IrRu3 (Imm2, No. 44), (100) biaxial strain, ε = +0.8% by CHGNet 0.3.0 (machine-learned potential) => energy relative to the unstrained structure 1.802 meV/atom, ⟨σ∥⟩ (tension positive) 2.401 GPa
LaLiSb2O7 (I-4m2, No. 119), under biaxial strain of -4.5% in the (001) plane, other dimensions fixed by LDA => energy relative to the unstrained structure 47.23 meV/atom, ⟨σ∥⟩ (tension positive) -13.52 GPa
Co2VTiSi2 (Pmn2_1, No. 31), (001) biaxial strain, ε = -0.75% by PET-MAD-S 1.6 (machine-learned potential) => energy relative to the unstrained structure 1.427 meV/atom, ⟨σ∥⟩ (tension positive) -2.511 GPa
ZrSnS2Se2 (Cm), +2.4% biaxial strain in the (100) plane, other dimensions held by r2SCAN+D3(BJ) => energy relative to the unstrained structure 11.56 meV/atom, ⟨σ∥⟩ (tension positive) 3.027 GPa
SnInAg9Sb (P4mm, No. 99), uniaxial strain ε = +1.6% along [110] by SevenNet-l3i5 (machine-learned potential) => energy relative to the unstrained structure 0.422 meV/atom, uniaxial stress (tension positive) 0.420 GPa
SnTiBa2O6 (P4/mmm, No. 123), (110) biaxial strain, ε = -2.25% by PBEsol (remark: doubtful) => energy relative to the unstrained structure 15.99 meV/atom
Cs (Im-3m), +3% biaxial strain in the (111) plane by PBE (remark: doubtful) => energy relative to the unstrained structure 1.066 meV/atom
wurtzite-derived magnesium germanium nitride, uniaxial strain ε = +1% along [010] by PET-OMat-S (machine-learned potential) => energy relative to the unstrained structure 0.747 meV/atom, uniaxial stress (tension positive) 1.939 GPa